{"compound": "an SnS-type monolayer of PbGeSe2 (Ge and Se above, Pb and Se below)", "system": "in a form that is relaxed from a start with the two planes slid opposite ways, and the metals close together between the chalcogens, on the polar form's lattice", "method": "DFT-LDA", "remark": "not checked against measurements", "relative energy E_rel with the polar configuration as reference [meV per 4-atom cell]": 290.36}
{"compound": "SnS-type monolayer SnSiTe2 with Si and Te in the upper half and Sn and Te in the lower half", "system": "polar displacement along the zigzag axis, polar-form lattice", "method": "DFT (PBEsol)", "remark": "not checked against measurements", "relative energy E_rel with the polar configuration as reference [meV per 4-atom cell]": 40.44}
{"compound": "ML SnSe (structure type: SnS)", "system": "at +1% biaxial strain, in a form that is relaxed from a start with the two planes slid opposite ways, and the metals close together between the chalcogens, on the polar form's lattice", "method": "DFT (PBEsol)", "remark": "not checked against measurements", "relative energy E_rel with the polar configuration as reference [meV per 4-atom cell]": 320.42}
{"compound": "an SnS-type monolayer of SnTe", "system": "at +4% strain along the zigzag axis with the other axis held, in a form that is relaxed from a start with the two planes slid opposite ways, and the metals close together between the chalcogens, on the polar form's lattice", "method": "DFT (r2SCAN)", "remark": "not checked against measurements", "relative energy E_rel with the polar configuration as reference [meV per 4-atom cell]": 206.55}